Calculated properties

Crystal; Space group; Functional; DOS(EF) [per eV per atom]
MgPt6Ge; P4/mmm; r²SCAN; 0.64
V2CoIr; P4/mmm; r²SCAN; 1.01
Bi6AuO12; R-3; r²SCAN; 0.47
ZrTa3Ni2; Fmm2; r²SCAN; 0.99
Y4Ga12Sn; Im-3m; r²SCAN; 0.44
Ti3Mn2; P4/mmm; r²SCAN; 1.00
Hf3NiAu2Zn3; P-62m; r²SCAN; 0.58
InSn3Bi; Pnma; r2SCAN+rVV10; 0.50
BaCu2Al5; Immm; r²SCAN; 0.24
Mn2CoAl; P4mm; r²SCAN; 0.52
Ni6GeTe2; I4mm; r²SCAN; 0.56
CaPd12Bi3; P4/mmm; r²SCAN; 0.30
ScFeIr; Imma; r²SCAN; 0.54
NbPt2; Immm; r²SCAN; 0.53
Ce5Fe2B6; R-3m; r²SCAN; 0.93
La4MgFe; F-43m; r²SCAN; 1.10
Mg3In2Sn3; C2; r²SCAN; 0.40
WPt9In2; P4/mmm; r²SCAN; 0.40
Ba3Ir4Zn4; I-43m; r²SCAN; 0.045
Sc2RhCu; Fm-3m; r²SCAN; 0.60
TaCu4Au5; P4/mmm; r²SCAN; 0.36
Y2Zn2Te; P-6m2; r²SCAN; 0.58
Hf3AuC; Pm-3m; r²SCAN; 0.34
BaMgPt2Ga2; P-3m1; r²SCAN; 0.44
Ca3Ru4Si4; I-43m; r²SCAN; 0.24
hcp copper; -; r²SCAN; 0.31
MgIrZn; Imma; r²SCAN; 0.44
Mn2Ge; Pnma; r²SCAN; 0.61
BaAgAl; P2_1/c; r²SCAN; 0.37
Mg2PtGa6; C2/m; r²SCAN; 0.31
Y12MgCu6; Im-3; r²SCAN; 0.54
Tl3FeO6; Cmc2_1; r²SCAN; 0.040